LaZrSi in P4/nmm / DFT (PBEsol) / density of states within about 0.2 eV of the Fermi energy: 1.241 states/eV per atom / elastic stiffness constant C11: 98.57 GPa / elastic stiffness constant C12: 59.84 GPa / elastic stiffness constant C13: 49.14 GPa / elastic stiffness constant C33: 116.9 GPa / elastic stiffness constant C44: -10.27 GPa